## isolated Mg⁰–Mn⁰ atom pair, lowest state found, classical two-body scattering using the repulsive portion of V(R), COM collision energy
scalar-relativistic Hartree-Fock results
remark: not checked against measurements
momentum-transport cross section for collisions at 100 eV: 3.05 Å²
momentum-transport cross section for collisions at 300 eV: 1.68 Å²
momentum-transport cross section for collisions at 1000 eV: 0.748 Å²
momentum-transport cross section for collisions at 3000 eV: 0.341 Å²

## ReCl⁻ formation by electron attachment to gas-phase ReCl2 with loss of a neutral chlorine atom
ωB97M-V//ωB97X-D3(BJ) results
remark: not checked against measurements
minimum energy thermochemically required for the reaction at 0 K: 2.70 eV